Calculated properties

InGaZnO4 quenched into the amorphous state at 270 K ps⁻¹, O atom (bonded to 2 In and 1 Ga; to 2 In, 1 Ga and 1 Zn without the defect; 3.33 Å from the defect) at an O vacancy (charge +2; the missing O was bonded to 2 In, 1 Ga and 1 Zn; nearest metals In at 2.3 Å, Zn at 2.5 Å, In at 3.0 Å, Ga at 3.3 Å and Ga at 3.4 Å) / LAK on r²SCAN geometries (remark: such values missed their lab check; a learned potential made the glass; includes a lasting rearrangement of the glass) / oxygen-17 quadrupolar coupling C_Q: 5.02 MHz